r²SCAN gives Pb2RhRu2Ti4 (I4/mmm) an energy of formation of -0.47 eV per atom.
r²SCANh gives Ga13In14SbP28 (R3) (non-spin-polarized) a volume of 23.1 Å³ per atom.